Formula; Symmetry; System; Theory; Remark; Result
aqueous oxidation of the Si-Sb bond of SiH2(OH)-SbH2 (a cluster model of antimony-doped silicon) by H2O2 with HCl; -; microsolvated with 3 more H2O, 1 mol/L etchant, pre-formed etchant complex, alternative route, oxidation in several steps; ωB97M-V/SMD//B3LYP-D4; "this method missed its lab check; rough, as a constrained structure stands in for a saddle; probably too high, as this functional overestimates saddles with a long O-O bond"; maximum Gibbs energy rise from the reactants or any minimum to a later transition state at 25 °C 99.6 kJ/mol
amorphous oxide with a metal composition of In:Ga:Zn = 3:2:1; -; "In atom (with a share of the trapped electrons; neighbours O at 2.12, 2.20, 2.21 and 2.34 Å; nearest metal Ga at 2.69 Å; 4.77 Å from the defect) at interstitial H (charge -1; as a hydroxyl; nearest metals Ga at 2.3 Å, In at 2.5 Å, Ga at 2.5 Å, In at 2.6 Å and In at 2.9 Å)"; HSE06 on r2SCAN geometries; "such values missed their lab check, which had only other elements; a learned potential made the glass; metals trap two of the electrons, and in HSE06 such forms are almost never as stable as charge +1; includes a lasting rearrangement of the glass; the sign means little, as η is near 1"; "¹¹⁵In quadrupolar coupling constant C_Q 206 MHz; η_Q 0.91"
Ta; Im-3m; Ar–vacancy complex, Ar coordinated by 9 Ta; r2SCAN; rough, from a coarse k-mesh; V_rel 4.8 Å3
otherwise H-passivated (110) surface of Ge; -; gain peak (mostly the antisymmetric C-H stretch of CH3 bonded to Si) in the infrared difference spectrum (after less before, reacting groups only, field normal to the surface, 20 cm-1 line width) of the step SiH3CH3(g) → SiH2CH3* + H* (at two bonded surface atoms (bare Ge and bare Ge)), cell covering 1.4 square nanometres; r2SCAN+rVV10; "not checked against measurements; the product may have lower forms"; infrared intensity per cell of a single line as high as the gain peak 2.4 km/mol
rhombohedral Bi₂Se₃; R-3m; point defect Be_Bi; DD-RSH-CAM; "spin-orbit coupling matters here, and is left out; a charge may not be stable; this method missed its lab check"; "(+1/-1) transition level above the valence band 0.04 eV; (+1/-1) transition level below the conduction band 0.71 eV"
adsorbed Ge monomer on fully F-capped Si(111) (one F per topmost Si); -; -; r2SCAN+rVV10; "not checked against measurements; a lower site may have been missed; the adatom is metastable, as it's lower once it enters or rearranges the surface; an idealized termination"; atomic adsorption energy with respect to the isolated atom (negative means binding) -0.890 eV
hydroxyl-covered monoclinic ZrO₂(-111) with a bridging OH density of 4.5 × 10¹⁴ cm⁻²; -; "surface O atom (bonded to 3 Zr, and to Hf of the adsorbate; 1.0 Å below the adsorbate-free surface's top heavy atom) beside intact adsorbed Hf(OMe)4, adsorbed at a surface density of 0.75 × 10¹⁴ per cm²"; r2SCAN on r2SCAN+rVV10 geometries; a bond of the surface opens; "ground-state partial charge on O from Bader analysis -1.35 e; final-state Bader charge of O, including the core-hole charge -0.83 e"
TiSi₂; Cmcm; point defect Ni_Si, most stable of the symmetry-inequivalent sites; optB86b-vdW on r2SCAN geometries; not checked against measurements; solution energy of Ni relative to bulk Ni and bulk Si -0.57 eV
reaction Mo((CH3)3CN)2(N(CH3)2)2* → Mo((CH3)3CN)2(N(CH3)2)* + N(CH3)2* on Si-terminated tetragonal MoSi2(112) precovered with 4.8 Cl per nm²; -; 1.65 nm² of surface per periodic cell; RPBE//rev-vdW-DF2; "the surface itself rearranges; the layer rearranges into a higher form than its reference, and a lower one may exist; the reactant is unbound in this method, so this means little"; forward barrier E_a,fwd, referenced to the adsorbed reactant 1.59 eV
MgZn₇Se₈; F-43m; point defect Pd_Zn, ordered alloy, Wyckoff position 4b, coordinated by 4 Se at an average distance of 2.47 Å; HSE06; -; "0–0 transition energy for hole capture starting from charge state -1 1.31 eV; Franck–Condon shift for hole capture at charge -1 0.22 eV; avg. phonon energy (h⁺ capture at q = -1) 23 meV; lower bound to the Huang-Rhys S factor for hole capture at a centre in charge state -1 9.5; classical nonradiative hole-trapping barrier (defect charge -1 before capture) 1.35 eV; photoluminescence peak energy for radiative recombination of a valence-band hole with the defect in charge state -1 1.09 eV"
single adatom of V on a one-layer-thick MoTe₂ sheet; -; -; transition-state theory on r2SCAN+rVV10; "this method missed its lab check on barriers; the program warned about an electronic state"; "hopping rate per path in the easiest direction at 25 °C 30000 s⁻¹; hopping rate per path in the easiest direction at 100 °C 1.6e+06 s⁻¹; hopping rate per path in the easiest direction at 250 °C 1.5e+08 s⁻¹; hopping rate per path in the easiest direction at 400 °C 1.8e+09 s⁻¹"
interstitial H near the interfaces of Hf₀.₅Zr₀.₅O₂ over SiO₂ on Si(001); -; first SiO₂/Hf₀.₅Zr₀.₅O₂ interface (no. 2), 0.7 Å into the amorphous SiO₂, 1 O bonding in the +1 charge state, 1 Si bonding in the -1 charge state; HISS; "one site in one model; shallow levels aren't counted; includes a wider rearrangement of the stack; its depth differs with its charge"; "equilibrium charge state at E_F = E_VBM of Si 1 e; equilibrium defect charge for the Fermi level at E_C of Si -1 e"
fluorinated β-Ga2O3(010), with 11.6 F per nm²; -; ligand transfer F* + SiBr(CH3)3 → Br* + SiF(CH3)3, which hands Br to a top Ga atom (originally bonded to 3 F and 2 O), 1.37 nm² cell; HSE06-D3(BJ)//r2SCAN+rVV10; "not checked against measurements; the surface is metastable, as it has a lower form"; "ΔE_ads before reaction (negative if bound) -1.04 eV; reaction energy to the adsorbed products, referenced to the separated reactants, excluding desorption -1.45 eV; reaction energy ΔE = E(separated products) − E(separated reactants), lowest-energy surface structure found -1.09 eV"
WC; P-6m2; free-standing 3.03 nm thick (10-10) film, 24 atomic layers, unlike faces with the top one C-terminated; RPBE on rescaled r2SCAN geometries; not checked against measurements; "per-atom excess energy E_exc vs. bulk (0 K) 0.149 eV/atom; energy relative to bulk, normalised to the nominal surface area (T = 0 K) 3.42 J/m²"
reaction Ir(Cp)* + O* → Ir(cyclo[CCHCHCHCH])* + OH* on Ir(211); -; -; harmonic transition-state theory on optB88-vdW//rev-vdW-DF2; "the same calculation in rev-vdW-DF2 missed its lab check on barriers; an adsorbate's ring lies on the surface, and has nearly left its metal"; log10 of the site-normalized backward rate constant in s⁻¹ at unit coverages, 300 °C 4.7
Hf₀.₂₅Zr₀.₇₅O₂:Al (12.5 cat%) in the monoclinic P21/c phase with compensating V_O on 3.12% of sites; -; stress-free, Zr₂₁Hf₇Al₄O₆₂ SQS supercell, one configuration; HSE06 on r2SCAN+rVV10 geometries; "not checked against measurements; a more distorted form of the stress-free polar phase is lower"; "ΔE_HOMO relative to the polar Pca2_1 phase, aligned at the anions 0.00 eV; conduction band minimum relative to that of the polar Pca21 phase (aligned at the anions) 0.00 eV"
O vacancy near the amorphous SiO₂/β-Ga₂O₃(010) interface; -; interface 1, depth 1.5 Å into a-SiO₂, 2 silicon neighbors; HSE06; "one site in one model; a metastable level; includes a wider rearrangement of the stack; this method missed its lab check; includes rebonding"; "vertical level above valence band of β-Ga2O3 (charge +1 to +2) 0.92 eV; E_rel (q: +1 → +2, after the vertical transition) 2.04 eV; 1D configuration coordinate offset ΔQ, charge states +2/+1 4.4 amu^½ Å"
rutile SnO2; P42/mnm; Ga on Sn's site next to interstitial H, charge +1, spin 1/2, about C1 symmetry, nucleus: Sn with 6 O at 2.06 to 2.08 Å, 4.67 Å from the atom with the most spin; HSE06; the isotropic part lacks core polarization; "isotropic component of the tin-119 hyperfine tensor 13.4 MHz; A_dip(¹¹⁹Sn) (A∥ = A_iso + 2A_dip) 0.38 MHz"
Ga-doped anatase TiO₂ with 2 Ga substituting for Ti and 1 oxygen vacancy per 24 formula units; -; most stable configuration found, cell and ions fully relaxed, P2/m symmetry, ideal anatase axes (a ≤ b); PBEsol; "not checked against measurements; an anion lies between two sites, so this means little; its symmetry isn't settled; includes local shifts around the defects"; ionic polarization calculated from formal charges 0.0 μC/cm2
amorphous In-Ga oxide (In:Ga = 1:2); -; "O atom (bonded to 2 In and 1 Ga; 2.88 Å from the defect) at an O vacancy (charge 0; the missing O was bonded to 2 In and 1 Ga; nearest metals In at 1.6 Å, Ga at 1.8 Å, In at 2.7 Å, Ga at 3.0 Å and Ga at 3.3 Å)"; LAK on r2SCAN geometries; "such values missed their lab check; a learned potential made the glass"; ¹⁷O C_Q 5.42 MHz
OH adsorbed at the bare (110) facet of InAs; -; molecularly adsorbed at 0.64 per nm²; ωB97M-V//r2SCAN+rVV10; the same calculation in r2SCAN+rVV10 missed its lab check; adsorption energy, defined as E(adsorbate/surface) − E(surface) − E(free adsorbate) -2.11 eV
NbAl3; I4/mmm; interstitial Cl, another low site, Cl next to 5 Al and 1 Nb, host Al displaced off the lattice sites, 1.43 Å from the nearest ideal Al site; r2SCAN; rough, from a coarse k-mesh; V_rel 25.2 Å3
ZrSi₂; Cmcm; unsupported nanowire of diameter 1.56 nm with its axis along [001], made, wire stoichiometry Zr₁₄Si₂₈, 42 atoms in the 1D unit cell, temperature 300 K, axial current flow; PBEsol + non-self-consistent spin-orbit coupling on rescaled r2SCAN geometries; "not checked against measurements; partly reconstructed from the ideal cut"; "Sharvin conductance 8.09 G₀; area-normalized ballistic conductance 0.332 ×10¹⁵ S/m²; area-normalized ballistic conductance relative to bulk 0.880; conductivity ratio σ/σ_bulk assuming equal, constant relaxation times 0.315"
In(OH)₂(H₂O)-OSn(OH)₃ cluster (model of an In-, Ga-, Zn- or Sn-based oxide such as IGZO or ITO) undergoing In-O bond cleavage by H₃PO₄ in aqueous solution; -; with 3 extra explicit water molecules and 1 M etchant, route where the new group first attaches to the metal; LC-ωPBE-D3(BJ)/SMD//B3LYP-D4; "this method missed its lab check; the change with temperature is unreliable; the metal has fewer neighbors than in many solids, so may react far more easily than its film; the metal may hold too few waters; ωB97M-V's barriers on metals are below measured ones; forms with a further bridge, which can be much lower, were left out"; "log10 of the Eyring rate constant per bond (s⁻¹) at 80 °C and 1 M etchant 6.6; log10 of the Eyring rate constant per bond (s⁻¹) at 160 °C and 1 M etchant 7.8"
aqueous cleavage of the Si-N bond of SiCl(OH)2-NHSiH3 (a cluster model of nitride with leftover Cl) by two HF; -; with 3 extra water molecules treated explicitly, 1 mol L⁻¹ preassembled etchant, via an associative pathway; ωB97M-V/C-PCM//B3LYP-D4; "this method missed its lab check; ωB97M-V's Si-N barriers are far below those from measured etch rates"; "maximum Gibbs energy rise from the reactants or any minimum to a later transition state at 25 °C 57.4 kJ/mol; log10(k_Eyring/s⁻¹) per bond at 25 °C with 1 mol/L pre-associated etchant 2.7"
cubic Y2O3; Ia-3; N on O's site next to N on O's site, charge +4, C1 symmetry; r2SCAN; -; "nitrogen–nitrogen bond distance in the defect centre 1.124 Å; total magnetic moment (spin contribution) 0 Bohr magnetons"
a single Ir adatom at an A step (with a square microfacet) of Ni(111); -; -; RPBE; -; "distance to the nearest Ni atom at the step's foot 2.42 Å; Bader charge at the foot of the step -0.38 e; size of the Hirshfeld local spin moment at the step foot 1.29 Bohr magnetons"
amorphous In-Zn oxide (In:Zn = 1:5); -; "O atom (bonded to 4 Zn; 2.98 Å from the defect) at an O vacancy holding one H (charge -1; as H on metal; the missing O was bonded to 2 In and 1 Zn; nearest metals In at 1.7 Å, Zn at 1.8 Å, In at 2.6 Å, Zn at 2.8 Å and In at 3.0 Å)"; r2SCAN; "such values missed their lab check; a learned potential made the glass; it may ionize in a larger cell; metals trap two of the electrons, and in HSE06 such forms are almost never as stable as charge +1"; "¹⁷O C_Q 2.71 MHz; η_Q 0.28"
monoclinic HfO2; P21/c; Ta on Hf's site next to interstitial H, charge +1, spin 1/2, about C1 symmetry, nucleus: Hf with 7 O at 2.04 to 2.24 Å, 3.53 Å from the atom with the most spin; PBEsol on HSE06 geometries; this charge is never the stable one; integrated spin magnetization in the atom's Voronoi volume 0.009 electrons
reaction Ru(acac)2(CO)2* + O* → Ru(CH3C(O)CHC(CH2)O)(acac)(CO)2* + OH* on Ru(0001) precovered with 5.0 O per nm²; -; 1.59 nm² cell, acac: acetylacetonate; RPBE//rev-vdW-DF2; -; E_TS − E_IS, with the reactants adsorbed separately as the initial state 0.83 eV
α-cristobalite SiO2(101) with 4.9 single silanols per nm²; -; "band of the Hf-O stretch of O bonded to Hf and Si (mixed with the Si-O stretch of O bonded to Hf and Si; one mode per cell) at the reacting site after the step Hf-O-H* + SiMe3(NMe2) → Hf-O-SiMe3* + HNMe2 (earlier: HfCl4 binds at O-H and loses Cl as HCl, then H2O replaces the grafted group's Cl with OH, releasing HCl (three times)), 1.6 nm² cell"; rev-vdW-DF2; "such values missed their lab check in r2SCAN+rVV10; another conformer than in r2SCAN+rVV10; the product may have lower forms"; harmonic vibrational wavenumber ν̃ 465 cm^-1
GaAs; -; (Cu_Ga + B_Ga) complex, charge -2, Cs symmetry, local vibrational mode: the 3rd highest of 3; r2SCAN; -; "proportion of the vibrational mode's kinetic energy localised on the boron of the defect 0.94; fraction of the mode's kinetic energy on an As atom 2.20 Å from the defect's B (larger fraction of 2 such atoms) 0.02; KE(As)/KE(mode) for As at 2.20 Å from defect B (lower ratio of 2 such atoms) 0.02; angular deviation from ⟨110⟩ of the motion of the boron atom in the defect 2 degrees"